Compound, Space group, Case, Method, Result
Ti2AlC MAX phase, P63/mmc, "Ag substituting for Al, 1 in 8", GGA-PBEsol, density of states within about 0.4 eV of the Fermi energy 0.494 states/eV per atom
BaMg2AuSi, I4mm, "In substituting for Au, 1 in 5", HSE12s, density of states within about 0.4 eV of the Fermi energy 0.343 states/eV per atom
Nb3Au2 intermetallic, I4/mmm, "Cr atom occupying a Nb lattice site (next to 5 Au and 9 Nb), substituted fraction x = 1/15", r²SCAN, density of states within about 0.4 eV of the Fermi energy 0.631 states/eV per atom; degree of spin polarisation around E_F -1.85 %; net spin magnetization integrated over the cell 2.555 Bohr magnetons; maximum local spin moment 3.347 Bohr magnetons
zirconium aluminum carbide (Zr2AlC), Cmcm, -, HSE12s, density of states within about 0.4 eV of the Fermi energy 0.294 states/eV per atom
Ba4SrCa3 intermetallic, P4/mmm, -, rMGGAC, density of states within about 0.4 eV of the Fermi energy 1.612 states/eV per atom
Y2Cr3Al, R-3m, -, PBEsol+SOC, density of states within about 0.4 eV of the Fermi energy 1.368 states/eV per atom
cubic Laves phase PuIr2, -, -, rVV10, density of states within about 0.4 eV of the Fermi energy 2.255 states/eV per atom; degree of spin polarisation around E_F 74.03 %; maximum local spin moment 4.906 Bohr magnetons
HfRuPdGa intermetallic, I-4m2, -, HSE12, density of states within about 0.4 eV of the Fermi energy 0.198 states/eV per atom
Si3CGe2, Cm, "neutral Si-site vacancy (site 3 of 3), 36 atoms/cell", LDA, density of states within about 0.4 eV of the Fermi energy 0.172 states/eV per atom
MgRuCoGe, F-43m, "neutral Mg vacancy, 32-atom cell", HSE, density of states within about 0.4 eV of the Fermi energy 0.337 states/eV per atom
tantalum vanadium silicide (Ta4V2Si5), C2/c, -, BEEF-vdW, density of states within about 0.4 eV of the Fermi energy 0.553 states/eV per atom
spinel Mg2VO4, -, "Cl atom occupying an O lattice site, substituted fraction x = 1/16", GGA-PBEsol, density of states within about 0.4 eV of the Fermi energy 0.361 states/eV per atom; degree of spin polarisation around E_F 99.74 %; net spin magnetization integrated over the cell 5 Bohr magnetons; maximum local spin moment 1.342 Bohr magnetons
yttrium iridium cobalt silicide (Y2Ir4CoSi3), P-4m2, -, GGA-PBEsol, density of states within about 0.4 eV of the Fermi energy 0.596 states/eV per atom; degree of spin polarisation around E_F -8.09 %; maximum local spin moment 0.954 Bohr magnetons
palladium selenide (Pd3Se), I-4, -, TM, density of states within about 0.4 eV of the Fermi energy 0.478 states/eV per atom
NbW3S6Te2, Cm, "neutral S vacancy (site 2 of 6), 24-atom cell", HSE06+D3(BJ), density of states within about 0.4 eV of the Fermi energy 0.226 states/eV per atom
NbAu2 intermetallic, P6/mmm, "Pb atom occupying a Nb lattice site, substituted fraction x = 1/9", GGA-PBEsol, density of states within about 0.4 eV of the Fermi energy 0.455 states/eV per atom